Simulation summary

With HSE06, we obtain for monoclinic BiScSe3 (P2/m, #10) a calculated E_gap of 1.39 eV.

With r²SCAN, we obtain for rhombohedral LiOTl (R-3m, #166) a calculated E_gap of 1.71 eV.